{"formula": "BP (dopant: Be, doping density: 10^19/cm³, growth: 1100 °C at anion share 0.25)", "xc": "VASP (PBEsol)", "base-10 logarithm of the hole concentration per cm³": 18.87, "log₁₀ solid solubility (cm⁻³)": 19.76, "supersaturation expressed as a chemical potential difference [eV]": -0.338}
{"formula": "BaSr3CaPt5", "sg": "Cmcm", "case": "(010) surface", "xc": "r2SCAN+rVV10", "vacuum work function [eV]": 2.1}
{"formula": "cubic Ca1 In1 Ni4", "sg": "F-43m", "xc": "r2SCAN meta-GGA", "magnetization M [μ_B/atom]": 0.1}
{"formula": "NbMoO5Cl", "sg": "Pm", "xc": "r2SCAN+D4", "ΔHf [eV/atom]": -2.3}